r2SCAN predicts that GaAg2Ca [R-3m] has an average atomic basin volume of calcium from Bader analysis of 14.9 Å^3, an average atomic basin volume of silver from Bader analysis of 25.3 Å^3 and an average atomic basin volume of gallium from Bader analysis of 21.6 Å^3. r²SCAN+rVV10 gives Cs3KTe2O6 [P-3m1] a per-atom electron population of the occupied Te(5p) states of 2.1, an occupied Te 5p band centre relative to the VBM of -3.39 eV, a per-atom electron population of the occupied O(2p) states of 5.1 and an occupied O 2p band centre relative to the VBM of -1.46 eV. r2SCAN gives RuScGe [P-62m] a Drude plasma frequency of 2.86 eV, a root-mean-square Fermi velocity of 4.17 ×10⁵ m/s, a bulk resistivity × electron mean free path of 27.4 ×10⁻¹⁶ Ω m², a minimum plasma frequency of 0.66 eV, a maximum plasma energy ħω_p of 4.87 eV and a figure of merit ρλ along the optimal transport axis of 9.46 ×10⁻¹⁶ Ω m². r²SCAN shifted to the HSE06 gap predicts that antifluorite Mg2Ge has a long-wavelength refractive index of 3.62, a clamped-ion dielectric permittivity ε(∞) of 13.1, a RI at 589 nm of 4.75, a threshold energy for direct absorption of 1 per micrometer of 1.84 eV, a calculated offset of the absorption onset above the band gap of 1.33 eV and a threshold energy for direct absorption of 10 per micrometer of 2.40 eV. Experiment gives Mg2Ge (Fm-3m) a refractive index of 3.73 and an electronic permittivity of 13.9. r2SCAN predicts that V2SrRa2O8 [R3m] has a hole effective mass in the ab plane of 6.2 m_e and a c-axis hole effective mass of 6.8 m_e. r2SCAN predicts that TlCs2SbF6 [R3] has a volume per atom of 22.4 Å³/atom. r²SCAN+U gives MoZr2O6 [P-1] a magnetization M of 0.22 μB/atom. r²SCAN + SOC gives tarbuttite (Zn2PO5H) a valence-band spin-splitting energy of 0.00 meV, a valence-band spin-splitting coefficient α of 0.00 eV Å, an energy separation of the spin-split conduction bands of 0.00 meV and a linear spin-splitting coefficient of the conduction band of 0.00 eV Å. HSE06 predicts that Au7P10I [P-62m] has a calculated bandgap energy of 1.05 eV. r²SCAN+rVV10 gives PdCs3Cl5 [P4/mbm] a Pd–Cl nearest-neighbor distance of 2.31 Å and a Cs–Cl nearest-neighbor distance of 3.32 Å. r²SCAN+U predicts that VMnLiF6 [P42nm] has an elastic stiffness C11 of 99.4 GPa, an elastic stiffness C12 of 69.1 GPa, an elastic stiffness C13 of 52.1 GPa, an elastic stiffness C33 of 136 GPa, an elastic stiffness C44 of 22.1 GPa and an elastic stiffness C66 of 60.8 GPa. r²SCAN+U shifted to the HSE06 gap gives NaMnCO7P [P21] a threshold energy for direct absorption of 1 per micrometer of 3.65 eV, a calculated offset of the absorption onset above the band gap of 0.11 eV, a threshold energy for direct absorption of 10 per micrometer of 3.78 eV, a linear absorption coefficient (direct transitions, 589 nm) of 0.00 per μm and a theoretical maximum power conversion efficiency of a 0.5 μm thick solar cell from direct absorption of 0.8 %. r2SCAN gives Al2ZnCu4Ti [I41/amd] a per-atom electron population of the occupied Ti(3d) states of 3.1, a mean energy of the filled titanium 3d states measured from the Fermi level of -2.03 eV, a per-atom electron population of the occupied Cu(3d) states of 9.7, a mean energy of the filled copper 3d states measured from the Fermi level of -3.89 eV, a per-atom electron population of the occupied Zn(3d) states of 10 and a mean energy of the filled zinc 3d states measured from the Fermi level of -8.05 eV. r²SCAN+U predicts that MoScBa2O6 [I4/mmm] has an incompressibility of 158 GPa. r2SCAN predicts that MnFe2Sn3 [Cmmm] has a worst-axis resistivity scaling figure of merit ρ0 × λ of 15.3 ×10⁻¹⁶ Ω m² and a spin polarization of the current of 50 %. r2SCAN predicts that IrTiSi [Pnma] has a Ti 3d PDOS at EF (states/eV/Ti atom) of 1.41, an Ir 5d PDOS at EF (states/eV/Ir atom) of 0.53 and a Si 3p PDOS at EF (states/eV/Si atom) of 0.19.